## O at the Σ3 (112)[1-10] coherent twin boundary in bcc Mo, 1.37 solute atoms per nm²
RPBE results
remark: the same calculation in r2SCAN missed its lab check
segregation energy from its most stable site in bulk Mo (negative if bound) (most stable site): -1.38 eV